DFT results

At the MACE-MPA-0+D3(BJ) (machine-learned potential) level, LuInSi2O7 [C2] shows a formation energy of -3.0 eV/atom. According to PBE, Ho6Fe16Pd7 [No. 225] has a formation energy of -0.1 eV/atom. According to LDA+SOC, WReS3Se [No. 156] (remark: doubtful: it includes the strain energy of another functional's geometry) has a formation energy of -0.6 eV/atom. At the PBE level, ordered Zr0.5Ti0.5O2 [No. 216] shows a formation energy of -3.1 eV/atom. In experiments on ZrTiO4 (Pbcn), the formation enthalpy is -2024.1 kJ/mol (298 K). At the LDA level, TeSe5 [No. 5] (C2 chemical order, 17% hetero-pairs) (remark: doubtful: it includes the strain energy of another functional's geometry) shows a formation energy of 0.0 eV/atom. According to MACE-MPA-0 (machine-learned potential), Na5AuSb2 [No. 166] has a formation energy of -0.4 eV/atom. According to r²SCAN, CuAl3 [P4/mmm] has a formation energy of -0.1 eV/atom. At the MACE-MPA-0+D3(BJ) (machine-learned potential) level, In5AlN4P2 [No. 8] shows a formation energy of -0.2 eV/atom. At the LDA level, Ni2AuSn [No. 221] (remark: doubtful: it includes the strain energy of another functional's geometry) shows a formation energy of 0.0 eV/atom. At the MACE-MPA-0 (machine-learned potential) level, TiNbO4 [No. 166] shows a formation energy of -2.7 eV/atom. According to MACE-MPA-0 (machine-learned potential), fluorite-type Al2Cu (input structure in space group I4/mmm) has a formation energy of -0.2 eV/atom. Experimentally, Al2Cu (θ, I4/mcm) has a formation enthalpy of -40.2 kJ/mol, or -0.139 eV/atom. According to MACE-MPA-0 (machine-learned potential), Cd3Hg3S5Se [P3m1] has a formation energy of -0.4 eV/atom. At the LDA level, CoCu3 [R-3m] shows a formation energy of 0.1 eV/atom. According to PBE, WGeO4 [No. 31] has a formation energy of -1.7 eV/atom. According to PBE, Ge3Si2C [No. 119] has a formation energy of 0.4 eV/atom. According to PBEsol, LiAlTi2O6 [No. 25] has a formation energy of -2.8 eV/atom. According to r²SCAN, Cd3STe2 [No. 139] has a formation energy of -0.5 eV/atom. According to PW91, ordered Ta0.5Nb0.5P [No. 44] has a formation energy of -1.0 eV/atom. According to PBEsol, In3SbS4 [No. 121] has a formation energy of -0.2 eV/atom. According to SCAN, InBPSb [No. 25] (remark: doubtful: it includes the strain energy of another functional's geometry) has a formation energy of 0.1 eV/atom. According to PBE+D3(BJ), Al3B5Sb8 [Pm] has a formation energy of 0.4 eV/atom. At the MACE-MPA-0 (machine-learned potential) level, HfNiGe [No. 129] shows a formation energy of -0.7 eV/atom. At the BLYP level, NaCa2Ta3O10 [P4/mmm] (remark: doubtful: it includes the strain energy of another functional's geometry) shows a formation energy of -3.1 eV/atom. According to MS2, CuSb2Au [No. 65] (remark: doubtful: it includes the strain energy of another functional's geometry) has a formation energy of 0.3 eV/atom.